Calculated properties

YLuCl2Br4 (C2), +0.75% biaxial strain in the (001) plane / PET-MAD-S 1.6+D3(BJ) (machine-learned potential) / energy relative to the unstrained structure 0.441 meV/atom / ⟨σ∥⟩ (tension positive) 0.282 GPa
NbAl6 (C2/m), +1.6% uniaxial strain along [001] / PBEsol+DMFT / maximum dynamically screened moment of a d shell in the paramagnetic state 0.098 μB / maximum instantaneous local moment of a d shell 1.734 μB / m*/m_band 1.036
2H-CuAlO2 (P63/mmc), +0.8% uniaxial strain along [11-20] / vdW-DF-C09 / calculated minimum direct band gap 2.636 eV
ordered AlP0.25As0.75 (Amm2) / optB88-vdW / enthalpy of formation -0.65 eV per atom
Sn5Se5S (Cm) / HSE / calculated electronic band gap 0.00 eV
wurtz-kesterite Cu2ZnSiS4 / SCAN / calculated electronic band gap 2.06 eV; vs experimental value: Cu2ZnSiS4 (α, orthorhombic): band gap 3.04 eV
Ga7P2Bi2Sb3 (R3m) / WC (remark: doubtful: it includes the strain energy of another functional's geometry) / enthalpy of formation -0.07 eV per atom
SrAg2IrF8 (P2/m) / r²SCAN / volume 14.5 Å³/atom